Crystal; Case; Theory; Remark; E_m (10 Å, from lowest-energy site) [eV]
single Bi atom inserted into an organosilicate glass network (SiCOH) with a 2:3 ratio of methyl groups to Si atoms; charge: 0, configurational average over supercells; DD-PBE0 on r2SCAN geometries; "not checked against measurements; the glass is a bond-switching model"; 1.29